DFT results

r²SCAN run on Pt4Pd4Hf [#139] finished: interband contribution to ε2 at 0.5 eV = 86, interband contribution to ε2 at 0.75 eV = 52, interband contribution to ε2 at 1 eV = 37, interband contribution to ε2 at 1.25 eV = 35, interband contribution to ε2 at 1.5 eV = 28, interband contribution to ε2 at 2 eV = 22
r2SCAN+rVV10 run on NbRb5S4Cl2 [#38] finished: NN Nb–S separation = 2.27 Å, NN Rb–S separation = 3.21 Å, NN Rb–Cl separation = 3.24 Å
r2SCAN+U+rVV10 run on MoSe2Cl12 [#43] finished: effective density of states in the valence band at 300 K = 3.7e+20 cm⁻³, separation of the two highest valence bands in the VBM spin channel = 0.00 eV, energy offset to the valence-band maximum of the other spin channel = 0.72 eV
r²SCAN run on Ag3O8C2 [#14] finished: shear modulus μ = 17.0 GPa, Young modulus = 45.1 GPa, Poisson ratio (ν) = 0.33, theoretical density = 4.57 g/cc, hydrostatic bulk modulus = 39.4 GPa, universal elastic anisotropy (AU) = 2.0
r2SCAN shifted to the HSE06 gap run on AlEuNaH6 [#216] finished: absorption coefficient at 589 nm from direct transitions = 0.035 per μm, photovoltaic efficiency limit of a 0.5 μm film from direct optical transitions = 14.2 %
r²SCAN run on La2PdN2 [I4/mmm] finished: 2p orbital population per N atom (occupied states) = 3.9, centroid of the occupied N 2p PDOS (E_VBM = 0) = -2.10 eV
r²SCAN run on ScPd6Sn [P4/mmm] finished: bulk resistivity times mean free path along the axis where the product is largest = 21.6 ×10⁻¹⁶ Ω m²
r2SCAN+U run on FeEuCsO3 [#63] finished: E_form = -2.1 eV/atom